Calculated properties

| formula | system | theory | remark | seg. energy w.r.t. film centre (negative = favourable) [eV per N] |
|---|---|---|---|---|
| freestanding (-111)-oriented monoclinic ZrO2 (P21/c) thin film with a thickness of 6 cation layers | bare, doped with 1 N for O and 1 F for O per 44 Å² cell, dopants in the outermost cation layer | one-shot HSE06 on r²SCAN+rVV10 orbitals and geometries | the same calculation in r2SCAN+rVV10 missed its lab check | -0.691 |